Relaxed structures from a DFT study of interstitial B at the coincidence interface of Al3Sc(111) with N-terminated WC-type TaN(0001)

They can include metastable forms and reference structures, such as a clean host or a free molecule. Learned potentials proposed many of the starting structures, and made any amorphous part.

A periodic cell (Al54BN48Sc18Ta36), relaxed in r2SCAN with the first 36 atoms held:
157
Lattice="8.6688 5.0049 0 -8.6688 5.0049 0 -2.8896 1.6683 22.9648" pbc="T T T"
Ta -2.89 1.668 19.296
Ta -7.229 4.173 19.303
Ta -4.33 4.173 19.303
Ta -1.45 4.173 19.303
Ta 1.45 4.173 19.303
Ta -8.669 6.667 19.303
Ta -5.779 6.673 19.296
Ta -2.89 6.667 19.303
Ta 0 6.673 19.296
Ta 2.89 6.667 19.303
Ta -4.339 9.178 19.303
Ta -1.44 9.178 19.303
N -5.779 3.336 20.667
N -2.89 3.285 20.737
N 0 3.336 20.667
N -10.158 5.864 20.737
N -7.18 5.864 20.737
N -4.378 5.864 20.737
N -1.401 5.864 20.737
N 1.401 5.864 20.737
N 4.379 5.864 20.737
N -5.779 8.29 20.737
N -2.89 8.341 20.667
N 0 8.29 20.737
Al -4.363 2.518 21.874
Al -1.417 2.518 21.874
Al -5.779 4.972 21.874
Al 0 4.972 21.874
Al -7.252 7.523 21.874
Al -4.307 7.523 21.874
Al -1.473 7.523 21.874
Al 1.473 7.523 21.874
Al -2.89 9.977 21.874
Sc -8.669 5.004 22.115
Sc -2.89 5.004 22.115
Sc 2.89 5.004 22.115
Sc -2.882 1.672 1.306
Sc -5.761 6.669 1.306
Sc 0.006 6.69 1.306
Al 0.016 1.639 1.411
Al -7.23 4.188 1.423
Al -4.297 4.187 1.423
Al -1.463 4.199 1.41
Al 1.486 4.194 1.407
Al 4.321 4.192 1.424
Al -2.878 6.659 1.425
Al 2.902 6.651 1.426
Al -1.411 9.201 1.421
Al -1.427 2.511 3.706
Al 1.498 2.488 3.704
Al 0.013 5.056 3.704
Al -4.301 2.487 3.758
Sc -8.643 5.021 3.753
Al -5.745 5.006 3.754
Sc -2.862 5.017 3.754
Sc 2.888 5.003 3.761
Al 5.785 5.039 3.759
Al -4.316 7.509 3.753
Al -1.427 7.535 3.754
Al 1.456 7.521 3.753
Sc 0.132 3.412 6.049
Al -2.892 3.35 6.092
Al 2.947 3.325 6.105
Al -7.161 5.842 6.082
Al -4.3 5.832 6.135
Al 4.319 5.829 6.106
Al 7.232 5.83 6.093
Al -1.409 5.89 6.081
Al 1.465 5.893 6.106
Al 0.012 8.375 6.135
Sc -5.768 3.342 6.17
Sc -2.879 8.348 6.17
B -1.44 2.506 7.305
Al -0.003 1.661 8.54
Al 4.322 4.116 8.517
Al -4.392 4.165 8.548
Al -1.453 4.172 8.54
Al 1.473 4.186 8.519
Al -2.899 6.649 8.491
Sc -5.79 6.668 8.485
Sc -0.008 6.665 8.485
Al 2.837 6.688 8.515
Al -1.478 9.127 8.547
Al 1.42 9.178 8.492
Sc 5.653 6.6 8.565
Sc -2.901 4.995 10.773
Sc 2.902 5.012 10.773
Sc -0.014 10.005 10.772
Al -1.494 2.473 10.941
Al 1.474 2.479 10.918
Al -0.005 5.042 10.919
Al -5.79 5.059 10.92
Al -4.39 7.478 10.925
Al -1.404 7.472 10.92
Al 1.392 7.476 10.926
Al 5.778 5.039 10.954
Al 4.365 7.488 10.954
N 0.001 3.338 12.019
N -2.894 8.335 12.018
N 2.882 8.341 12.017
N -2.896 3.302 12.124
N -7.201 5.855 12.111
N -4.371 5.855 12.112
N -1.419 5.851 12.111
N 1.412 5.853 12.11
N 4.359 5.853 12.132
N -5.784 8.307 12.109
N -0.005 8.302 12.112
N -1.478 10.856 12.124
Ta -4.337 4.172 13.506
Ta -1.451 4.171 13.505
Ta 1.445 4.171 13.503
Ta -8.671 6.667 13.505
Ta -5.784 6.672 13.524
Ta -2.894 6.668 13.502
Ta -0.003 6.669 13.524
Ta 2.885 6.668 13.507
Ta 5.776 6.671 13.532
Ta -4.341 9.174 13.507
Ta -1.445 9.172 13.506
Ta 1.438 9.174 13.502
N -2.893 3.341 14.964
N -0.002 3.335 14.953
N -7.231 5.835 14.962
N -4.333 5.835 14.962
N -1.452 5.835 14.962
N 1.446 5.835 14.963
N 4.327 5.835 14.966
N -5.782 8.345 14.963
N -2.892 8.338 14.955
N -0.002 8.344 14.962
N 2.886 8.341 14.955
N -1.442 10.839 14.964
Ta -4.337 4.169 16.405
Ta -1.446 4.169 16.404
Ta 1.443 4.169 16.404
Ta -8.671 6.672 16.404
Ta -5.781 6.672 16.408
Ta -2.891 6.672 16.404
Ta -0.002 6.672 16.409
Ta 2.887 6.672 16.405
Ta 5.777 6.672 16.411
Ta -4.336 9.174 16.405
Ta -1.447 9.174 16.405
Ta 1.443 9.174 16.404
N -0.001 3.336 17.847
N -2.89 8.34 17.847
N 2.889 8.341 17.847
N -2.891 3.339 17.852
N -7.228 5.837 17.852
N -4.333 5.837 17.852
N -1.448 5.837 17.852
N 1.446 5.836 17.852
N 4.331 5.837 17.852
N -5.78 8.344 17.852
N -0.001 8.344 17.852
N -1.443 10.841 17.852

A slab (Al54BN48Sc18Ta36), relaxed in r2SCAN with the first 36 atoms held:
157
Lattice="8.6688 5.0049 0 -8.6688 5.0049 0 0 0 34.59" pbc="T T F"
Ta 0 1.662 13.432
Ta -7.229 4.173 13.432
Ta -4.33 4.173 13.432
Ta -1.45 4.173 13.432
Ta 1.45 4.173 13.432
Ta 4.33 4.173 13.432
Ta 7.229 4.173 13.432
Ta -5.779 6.672 13.426
Ta -2.89 6.667 13.432
Ta 0 6.672 13.426
Ta 2.89 6.667 13.432
Ta 5.779 6.672 13.426
N -5.779 3.336 14.796
N 0 3.336 14.796
N 5.779 3.336 14.796
N -1.489 0.859 14.867
N 1.489 0.859 14.867
N -2.89 3.285 14.867
N 2.89 3.285 14.867
N -4.378 5.864 14.867
N -1.401 5.864 14.867
N 1.401 5.864 14.867
N 4.379 5.864 14.867
N 0 8.29 14.867
Al -4.363 2.518 16.003
Al -1.417 2.518 16.003
Al 1.417 2.518 16.003
Al 4.362 2.518 16.003
Al -5.779 4.972 16.003
Al 0 4.972 16.003
Al 5.779 4.972 16.003
Al -1.473 7.523 16.003
Al 1.473 7.523 16.003
Sc 0 -0.001 16.244
Sc -2.89 5.004 16.244
Sc 2.89 5.004 16.244
N -1.448 0.842 6.499
N 1.441 0.842 6.499
N -5.783 3.344 6.499
N -2.893 3.344 6.499
N -0.004 3.344 6.499
N 2.886 3.343 6.499
N 5.776 3.344 6.499
N -4.338 5.847 6.499
N -1.448 5.847 6.499
N 1.441 5.847 6.499
N 4.331 5.847 6.499
N -0.004 8.348 6.499
Ta 0.001 1.667 7.557
Ta -4.333 4.169 7.557
Ta -1.444 4.169 7.557
Ta 1.446 4.169 7.557
Ta 4.335 4.169 7.557
Ta -5.778 6.672 7.559
Ta -2.889 6.672 7.557
Ta 0.001 6.672 7.559
Ta 2.891 6.672 7.557
Ta 5.78 6.672 7.559
Ta -1.444 9.174 7.557
Ta 1.446 9.174 7.557
N -2.889 3.334 9.134
N 0.001 3.334 9.134
N 2.891 3.335 9.134
N -7.223 5.837 9.134
N -4.333 5.837 9.135
N -1.444 5.837 9.134
N 1.446 5.837 9.135
N 4.335 5.837 9.134
N 7.225 5.837 9.134
N -2.889 8.339 9.134
N 0.001 8.339 9.134
N 2.891 8.339 9.134
Ta -2.89 1.667 10.534
Ta 0 1.668 10.534
Ta 2.89 1.667 10.534
Ta -7.224 4.17 10.534
Ta -4.335 4.17 10.534
Ta -1.445 4.17 10.534
Ta 1.445 4.17 10.534
Ta 4.335 4.17 10.534
Ta 7.224 4.17 10.534
Ta -2.889 6.673 10.534
Ta 0 6.672 10.535
Ta 2.89 6.673 10.534
N -1.442 0.832 11.995
N -5.779 3.336 11.99
N -2.889 3.338 11.995
N 0 3.336 11.99
N 2.89 3.338 11.995
N -7.226 5.837 11.995
N -4.332 5.837 11.995
N -1.447 5.837 11.996
N 1.448 5.837 11.995
N 4.332 5.837 11.995
N -2.889 8.341 11.99
N 0 8.343 11.995
Sc 0.002 3.324 18.416
Sc 5.772 3.343 18.415
Sc 2.883 8.336 18.415
Al -2.892 3.295 18.517
Al 2.885 3.307 18.529
Al -7.2 5.847 18.536
Al 1.419 5.849 18.536
Al 7.201 5.848 18.534
Al -4.366 5.856 18.52
Al -1.419 5.855 18.518
Al 4.352 5.856 18.537
Al -0.005 8.307 18.53
Al -1.426 4.15 20.829
Al -4.338 4.166 20.823
Al -2.896 6.705 20.83
Sc -2.888 1.675 20.875
Al 0.009 1.659 20.876
Al 1.439 4.163 20.874
Al 4.328 4.185 20.875
Al 7.215 4.171 20.872
Sc -5.773 6.673 20.874
Sc -0.019 6.663 20.878
Al 2.873 6.697 20.887
Al 1.455 9.151 20.885
Al -1.419 2.494 23.225
Al 4.337 2.531 23.227
Al -5.825 4.996 23.243
Al 0.018 4.988 23.248
Sc -2.814 5.056 23.168
Al -1.452 7.535 23.244
Al 4.302 7.473 23.244
Al 1.449 2.482 23.272
Sc 2.87 4.993 23.271
Al 5.761 5.022 23.274
Sc 8.646 4.999 23.269
Al 1.406 7.488 23.267
B -4.387 4.143 24.475
Sc -0.047 3.32 25.585
Sc -2.93 8.316 25.585
Al 1.319 0.807 25.72
Al -2.912 3.333 25.706
Al 2.848 3.31 25.655
Al 4.246 5.75 25.717
Al -4.351 5.827 25.712
Al -1.474 5.827 25.658
Al 1.412 5.761 25.675
Al 7.174 5.822 25.658
Al -0.086 8.36 25.672
Sc 2.745 8.259 25.795
Sc 2.824 1.639 27.979
Sc 5.709 6.647 27.977
Sc -0.026 6.667 27.951
Al -0.073 1.645 28.124
Al 4.27 4.132 28.123
Al -1.534 4.17 28.101
Al 1.41 4.152 28.13
Al 7.184 4.162 28.13
Al -2.944 6.614 28.106
Al 2.852 6.561 28.235
Al 1.323 9.212 28.234
Al -4.358 4.171 28.25
